Calculated properties

orthorhombic YPd₅Ag₂Hg₂ (No. 65) by DFT-r2SCAN => calculated band gap 0.00 eV
tetragonal Be₂SnGeP₄ (No. 82) by DFT-HSE06 => calculated band gap 1.63 eV
orthorhombic ThRu₂B₂ (No. 70) by DFT-r2SCAN => calculated band gap 0.00 eV
rhombohedral Ga₅Rh₃GeO₁₄ (No. 146) by DD-r2SCANH with spin-orbit coupling => calculated band gap 4.24 eV
orthorhombic BaSi₆ON₈ (No. 44) by DFT-r2SCAN => calculated band gap 4.79 eV
hexagonal RbHf₃N₄ (No. 187) by DFT-r2SCAN => calculated band gap 0.00 eV
NaGa6Al2TaN10 (R3m) by DFT-HSE06 => calculated band gap 0.49 eV
orthorhombic BaCuScTe₃ (No. 63) by DFT-HSE06 => calculated band gap 0.86 eV
rhombohedral Gd₁₂Mg₃Al₁₀Si₆O₄₈ (No. 148) by DFT-HSE06 => calculated band gap 5.66 eV
monoclinic BiMoO₄Cl (No. 11) by r2SCAN+D4 => calculated band gap 1.57 eV
trigonal W₁₈CS₃₅ (No. 156) by an optimally tuned hybrid with spin-orbit coupling => calculated band gap 0.78 eV
rhombohedral K₄Sn₃GeO₆ (No. 146) by DFT-HSE06 => calculated band gap 1.62 eV
orthorhombic Ca₂Sc₂O₅ (No. 63) by DFT-HSE06 => calculated band gap 4.91 eV
monoclinic ScAg₃Hg₂ (No. 12) by DFT-r2SCAN => calculated band gap 0.00 eV
triclinic Rb₂₂Zn₅As₁₀O (No. 2) by DFT-HSE06 => calculated band gap 1.21 eV
BaAcSiO3N (Pnma) by DFT-HSE06 => calculated band gap 4.10 eV
tetragonal ordered Ge₀.₅Si₀.₅ (No. 119) by DFT-HSE06 => calculated band gap 0.86 eV; vs experiment: Ge0.5Si0.5 (alloy, amorphous): optical gap = 1.45 eV (film, hydrogenated a-Si,Ge:H, about 50 at.% Ge, glow discharge, Tauc plot)
LiMgTiSbO6 (R3) by DFT-HSE06 => calculated band gap 4.54 eV
CrSnO4F2 (C2/m) by DFT-HSE06 => calculated band gap 3.66 eV
tetragonal Ti₅H₄S₂ (No. 139) by DFT-PBEsol => calculated band gap 0.00 eV
Ca2IrAs (Amm2) by DFT-HSE06 => calculated band gap 0.00 eV
W7Fe8RuSi8 (F-43m) by DFT-r2SCAN => calculated band gap 0.00 eV
triclinic Sr₇AgPd₈F₄₈ (No. 2) by DFT-HSE06 => calculated band gap 2.49 eV
trigonal CaAl₂Se₄ (No. 164) by DFT-HSE06 => calculated band gap 1.71 eV
tetragonal Li₂ZnSiSe₄ (No. 121) by DFT-HSE06 => calculated band gap 2.87 eV
Ti10GaSb6 (P-31m) by DFT-r2SCAN => calculated band gap 0.00 eV
monoclinic Mo₃ReAsTe₇ (No. 6) by r2SCANh => calculated band gap 0.23 eV
tetragonal Fe₂PdPt (No. 123) by DFT-r2SCAN => calculated band gap 0.00 eV
rhombohedral SrSnF₆ (No. 148) by DFT-r2SCAN => calculated band gap 6.71 eV
orthorhombic Sr₂InN (No. 63) by DFT-HSE06 => calculated band gap 0.00 eV
orthorhombic NaIrSn₂ (No. 63) by rev-vdW-DF2 => calculated band gap 0.00 eV
triclinic K₁₅NaZn₈Ge₈O₃₁(O₂) (No. 1) by DFT-r2SCAN => calculated band gap 3.29 eV